Simulation summary

CH₃O* on Ru(101̄5), 1.35 nm² surface supercell by RPBE//rev-vdW-DF2 (remark: a forced packing, past saturation) -> average formation energy per adsorbate at a coverage of 11.8 nm⁻², relative to gas-phase CH₄, H₂O and H₂ 2.12 eV
Ir self-diffusion along the coincidence interface of Ir(111) with Al-terminated α-Al2O3(0001), 3:1 lattice match, 30° rotation, strains of -1.1% and -1.1% in Al₂O₃ by RPBE (remark: the same calculation in r2SCAN missed its lab check; an idealized interface; the cell's two interfaces act on each other across the thin layer) -> Em^vac along [1̄01] for Ir 2.26 eV, Em^vac along [12̄1] for Ir 2.26 eV, Ir SIA migration energy along [1̄01] 2.09 eV, Ir SIA migration energy along [12̄1] 2.09 eV
4-layer stack of MoSi2N4 in AbBcBbA BcCaCcB AbBcBbA BcCaCcB stacking, sites labeled bottom to top, uppercase for anions and lowercase for cations by optB86b-vdW (remark: not checked against measurements) -> vertical distance between the adjacent surface atomic planes of layers 1 and 2, counted from the bottom 2.985 Å, vertical distance between the adjacent surface atomic planes of layers 2 and 3, counted from the bottom 2.983 Å, vertical distance between the adjacent surface atomic planes of layers 3 and 4, counted from the bottom 2.985 Å
gas-phase dissociative electron attachment e⁻ + c-C3H6 → C3H5 (SMILES [CH]1CC1) + H⁻, parent molecule: cyclopropane by r2SCAN-D4//ωB97X-D3(BJ) (remark: not checked against measurements) -> thermochemical threshold at 0 K 3.69 eV
dehydrated amorphous SiO₂ surface exposing strained silicon atoms and bearing 1.4 free OH groups per square nanometer, C atom (in C4H10O3P; bonded to 3 H and C) of reacted BuPO3H2 (split into C4H10O3P (on Si) and H (on O)), adsorbed at a surface density of 0.69 × 10¹⁴ per cm² by r2SCAN+rVV10 (remark: one small patch, and a learned potential made the glass; the surface is metastable, as it has a lower form; other products may be lower) -> interatomic distance between bonded C and H atoms 1.09 Å, bonded C–C distance 1.52 Å, Δz above the uppermost heavy atom of the adsorbate-free surface 2.8 Å
8-formula-unit BaTiO₃ perovskite supercell with 6 Hf substituted for Ti, single stress-free SQS cell, P4mm by r2SCAN+rVV10 (remark: not checked against measurements) -> relative contribution of O orbitals to the VB edge 0.99, Ti character of the CBM 0.73, Hf character of the CBM 0.15, O character of the CBM 0.09
dissociative electron capture by Ni(OH) to form Ni + OH⁻ in the gas phase by r2SCAN-D4//ωB97X-D3(BJ) (remark: not checked against measurements; the double hybrid and the other functionals disagree; an electronic state is unsure) -> thermochemical threshold at 0 K 1.81 eV
PtAl (P2₁3), freestanding 0.73 nm thick membrane with (100) surface orientation, made, 6 atomic layers, both surfaces Al/Pt-terminated and cut 0.92 Å above the next Al/Pt plane, T = 300 K, transport along the lower-conductivity in-plane <100> direction by PBEsol + non-self-consistent spin-orbit coupling on rescaled r2SCAN geometries (remark: not checked against measurements) -> Sharvin conductance per width GSh/W at a Fermi-level offset of -0.2 eV 3.90 G₀/nm, Sharvin conductance per width GSh/W at a Fermi-level offset of -0.1 eV 3.89 G₀/nm, Sharvin conductance per width GSh/W at a Fermi-level offset of +0.1 eV 4.63 G₀/nm, Sharvin conductance per width GSh/W at a Fermi-level offset of +0.2 eV 4.63 G₀/nm
one Al atom filling a single Zr vacancy 1.1 Å beneath the Si-terminated (021) facet of ZrSi₂, axes c < a < b by rev-vdW-DF2 -> h_Al above the clean-surface top atomic plane -0.77 Å, Al displacement from the ideal lattice site 0.39 Å, Al–Si nearest-neighbour distance 2.49 Å, Bader effective charge of Al 1.48 e, greatest distance moved by a host atom 0.19 Å
bare Mo(110), reaction [C6H6N]* + MoOCl4 → Cl* + [C6H6N]MoOCl3* at a full inhibitor layer of aniline (bound by aniline → C6H6N* + ½ H2; 2.6 per nm²), 1.54 nm² cell, gas at 10 Pa by transition-state theory on r2SCAN+rVV10 (remark: not checked against measurements; each molecule is taken to wait as the bound ion; the adsorbed precursor is ionized, so this holds only at about one per cell; the product can fall back, so it assumes a further step that takes 1 s; with estimated vibrations) -> log10 of the site-normalised net rate (s⁻¹) at 250 °C, parallel reactions not considered -11.5, log10 of the site-normalised net rate (s⁻¹) at 400 °C, parallel reactions not considered -9.1, log10 of the site-normalised net rate (s⁻¹) at 550 °C, parallel reactions not considered -7.6
dissociative (e,2e) ionization of gas-phase Ir(SiH₃)(CO)₃ to SiH₃⁺ and neutral Ir(CO)₃ by B2GP-PLYP-D3(BJ)//ωB97X-D3(BJ) (remark: not checked against measurements) -> thermochemical threshold at 0 K 11.26 eV
amorphous WO₃ (a proxy for native W oxide) versus amorphous HfO₂ at OH surface densities of 4.1 and 6.7 nm⁻² respectively, initial uptake of tetrakis(dimethylamido)hafnium after the inhibitor butanethiol (100 Pa; a full layer wherever it stays), gas-phase precursor at a pressure of 10 Pa by transition-state theory on HSE06-D3(BJ)//r2SCAN+rVV10 (no better than guessing on published processes) (remark: r2SCAN+rVV10 missed its lab check on sticking probabilities; first steps on ideal surfaces, not a film's selectivity; one patch of a glass that a learned potential made; the limits are for a further step that takes 1 s or no time; this approach missed its lab check on selectivity; uptake on HfO2 may be too low; uptake on oxidised W is rough) -> lower-bound log₁₀ uptake-rate ratio, oxidised W/HfO₂, at 150 °C 0.0, lower-bound log₁₀ uptake-rate ratio, oxidised W/HfO₂, at 250 °C 0.0, lower-bound log₁₀ uptake-rate ratio, oxidised W/HfO₂, at 350 °C 0.1, log10 of the oxidized-W/HfO₂ uptake rate ratio, upper limit, at 150 °C 6.6, log10 of the oxidized-W/HfO₂ uptake rate ratio, upper limit, at 250 °C 7.5, log10 of the oxidized-W/HfO₂ uptake rate ratio, upper limit, at 350 °C 8.1
a-HfO₂ with a surface OH coverage of 6.7 per nm², reaction EtSH → SEt* + H* (by S-H scission; EtSH = ethanethiol), 1.19 nm² periodic slab, gas held at 10 Pa by transition-state theory on rev-vdW-DF2//r2SCAN+rVV10 (remark: this method missed its lab check on sticking probabilities; one patch of a glass that a learned potential made; other bonds change too; with estimated vibrations) -> log10 of the surface reaction rate constant relative to the adsorbed state, k in s⁻¹, T = 250 °C 9.4
tetragonal (P42/nmc) Hf0.5Zr0.5O2 with La on 6.25% of the cation sites, compensating vacancies on 1.56% of the O sites and uncompensated vacancies on 3.12% of the O sites, stress-free, one quasi-random Hf15Zr15La2O61 cell by r2SCAN+rVV10 (remark: the tetragonal cell is distorted, and is tetragonal only on average) -> effective coordination of O atoms 3.4, average first-shell bond length of O 2.151 Å
TiTaN2 (I41/amd), Cu migration by the vacancy mechanism, an ordered alloy, on N's site, paired with a vacancy of N by optB86b-vdW on r2SCAN geometries (remark: not checked against measurements; activation energies built on it missed their lab check) -> diffusion barrier along [010] 2.63 eV, upper bound on the barrier to 3D long-range migration, Em 2.76 eV, energy of the highest solute–vacancy exchange transition state above the lowest-energy solute–vacancy pair 1.91 eV
amorphous In-Zn oxide (In:Zn = 1:3), Zn atom (bonded to 4 O at 1.92 to 2.03 Å), defect-free, quenched sample 4 by HSE06 on r2SCAN geometries (remark: such values missed their lab check; a learned potential made the glass) -> C_Q(⁶⁷Zn) -14.6 MHz